Calculated properties

Q: What does DFT-PBEsol give for LaNi3B2 (space group P6/mmm)?
A: The density of states N(E) averaged over approximately E_F ± 0.2 eV is 0.722 states/eV per atom.

Q: What does DFT-PBE give for Mn5Co4Pt (space group P4/mmm, tetragonal)?
A: The density of states N(E) averaged over approximately E_F ± 0.2 eV is 0.748 states/eV per atom, the spin polarization near the Fermi level is 73.46 % and the largest on-site spin moment is 3.210 μ_B.